Simulation summary

The (100) surface of Al6AsSb5 (space group C2) (12.9 Å film) was studied in TPSS, where its CBM depth below vacuum equals 4.2 eV.
Within r2SCAN meta-GGA, S substituting for C in Sc3C2 (space group P-3m1) (1 in 14) is found to have a DOS near E_F (about ±0.4 eV) of 0.386 states/eV per atom.
Within r2SCAN meta-GGA, Ag_Au in L10 AuCu (12.5% Ag) is found to have a DOS near E_F (about ±0.4 eV) of 0.276 states/eV per atom.
Within DFT (PBEsol), Ta3WCr8 (space group P3m1) is found to have a DOS near E_F (about ±0.4 eV) of 1.132 states/eV per atom.
The (110) surface plane of HfZr2C3 (space group I4/mmm) (9.3 Å film) was studied in r2SCAN+D3(BJ)+SOC, where its surface energy equals 2.1 J/m².
V_O^{×} (next to 1 Au and 2 Mn) in MnAuO3 (space group P21/m) (30-atom cell) was studied in vdW-DF-cx (remark: not the ground state; doubtful: the moment doesn't fit the electron count, so bands are partly filled on this k-mesh), where its total magnetic moment per cell equals 23.5 μ_B and its highest spin magnetic moment among all atomic sites equals 3.710 μ_B.
ordered ZrIn0.5Al0.25Ga0.25 (space group P4/mmm) was studied in PET-MAD-S 1.6 (machine-learned potential), where its energy relative to the composition-weighted average of Zr2InAl and Zr2InGa in their P4/mmm forms equals 0.494 meV per atom.
The (001) surface plane of Pt8Sn (space group I4/mmm) (4.0 Å film) was studied in r2SCAN meta-GGA, where its mean NN distance equals 2.691 Å, its film thickness t from the outermost nuclear positions equals 2.825 Å and its shortest interatomic distance equals 2.661 Å.
Within MS1, LaAu3As2 (space group P-1) is found to have a DOS near E_F (about ±0.4 eV) of 0.198 states/eV per atom.
The (100) surface plane of Ag2AlBSe4 (space group I-4) (8.6 Å film) was studied in HSE03, where its IP equals 5.9 eV.
The (11-20) surface plane of Y2PdAs2 (space group P63mc) (6.4 Å film) was studied in DFT (PBEsol) (remark: doubtful: the gap is so narrow that the bands may be crossed or inverted), where its calculated lowest direct bandgap equals 0.130 eV.
Hf2TiMoC2N2 (space group C2) was studied in r2SCAN meta-GGA, where its unit cell dimension a equals 6.278 Å, its length of lattice vector b equals 8.983 Å, its length of lattice vector c equals 4.428 Å, its calculated density equals 10.37 g/cm^3, its mean NN distance equals 2.181 Å and its average distance from Ti to its 6 nearest neighbors equals 2.221 Å.
V_Sb^{×} (site 1 of 4) in ordered In0.25Ga0.75Sb (space group Pm) (32-atom cell) was studied in r2SCAN meta-GGA, where its average outward relaxation of the first-neighbor shell around the defect equals -0.249 Å and its maximum displacement of a host atom from its unrelaxed position equals 0.677 Å.
Sr2Au2Bi (space group P4/mbm) was studied in SOGGA, where its DOS near E_F (about ±0.4 eV) equals 0.509 states/eV per atom.
Within HISS, a nanosheet of ordered WS1.5Te0.5 (space group C2/m) (2 layers) is found to have a calculated E_g of 1.5 eV.
The (101) surface plane of Nb4VGa3 (space group I4/mcm) (6.7 Å film) was studied in r2SCAN+SOC, where its vacuum work function equals 3.9 eV.
Within DFT-LDA, the (0001) surface of WNi3 (space group P63/mmc) (4.2 Å film) is found to have a DOS near E_F (about ±0.2 eV) of 0.839 states/eV per atom.
Within DFT (PBEsol), the (10-11) surface plane of vanadium(III) sulfide (space group R-3c) (7.0 Å film) (remark: doubtful) is found to have a vacuum work function of 5.1 eV.
SrMg4 (space group I4/m) was studied in HSE06 hybrid DFT, where its calculated E_g equals 0.0 eV.
Within optPBE-vdW, CaCo2BP (space group I4mm) is found to have a DOS near E_F (about ±0.4 eV) of 0.444 states/eV per atom.
Within HSEsol, the (110) surface of Rh5Pt3 (space group P4/mmm) (9.6 Å film) (remark: doubtful: it includes the strain energy of another functional's geometry) is found to have a surface energy of 2.7 J/m².
The (110) surface of Fr2PdH6 (space group Fm-3m) (9.6 Å film) was studied in HSE06 hybrid DFT, where its film thickness t from the outermost nuclear positions equals 8.568 Å and its shortest interatomic distance equals 1.603 Å.
Sr2Zn6Ga3 (space group P-62m) was studied in MACE-MPA-0 (machine-learned potential), where its B_0 equals 42 GPa.
Within sX-LDA, the (100) surface plane of Cd2ZnS2Te (space group Imm2) (8.3 Å film) is found to have a calculated E_g of 2.0 eV.